TaVPd4 (Pmmm) was studied in r2SCAN meta-GGA, where its ρλ product along the least favorable axis equals 27.4 ×10⁻¹⁶ Ω m².
SrMgPt (P4/nmm) was studied in r2SCAN meta-GGA, where its ρλ product along the least favorable axis equals 38.6 ×10⁻¹⁶ Ω m².
Within r2SCAN meta-GGA, Ag5Pb2O6 (P-31m) is found to have a ρλ product along the least favorable axis of 78.4 ×10⁻¹⁶ Ω m².
MgAu4 (I4/m) was studied in r2SCAN meta-GGA, where its ρλ product along the least favorable axis equals 10.4 ×10⁻¹⁶ Ω m².
Zr2Pt2In (P4/mbm) was studied in r2SCAN meta-GGA, where its ρλ product along the least favorable axis equals 31.2 ×10⁻¹⁶ Ω m².
Within r2SCAN+rVV10, Pd2ZrTe3 (P21/m) is found to have a ρλ product along the least favorable axis of 77.6 ×10⁻¹⁶ Ω m².
Zr3ZnAl2 (P4/mmm) was studied in r2SCAN meta-GGA, where its ρλ product along the least favorable axis equals 23.3 ×10⁻¹⁶ Ω m².
Within r2SCAN meta-GGA, Zr2NiCu3Al2 (P3m1) is found to have a ρλ product along the least favorable axis of 50.3 ×10⁻¹⁶ Ω m².